Computed values

At the the Bethe-Salpeter equation (on r²SCAN's bands) level, SiH2 (Cmcm, #63) shows an E_b^BSE (lowest singlet exciton) of 0.847 eV, a splitting between the lowest singlet and the lowest bright exciton of 0.000 meV, a total oscillator strength f_tot of the first bright exciton of 10.69 per nm³, a lowest bright exciton oscillator strength for optimally polarised light of 32.1 per nm³ and a singlet–triplet exchange splitting of the lowest exciton of 286.7 meV.
At the the Bethe-Salpeter equation (on r²SCAN's bands) level, Cs2SiB4O9 (C2, #5) (gap: G0W0) shows an E_b^BSE (lowest singlet exciton) of 1.125 eV, a splitting between the lowest singlet and the lowest bright exciton of 885 meV, an E(first non-dark singlet) − E(S_1) of 0.000 meV, a total oscillator strength f_tot of the first bright exciton of 0.13 per nm³ and a lowest bright exciton oscillator strength for optimally polarised light of 0.4 per nm³.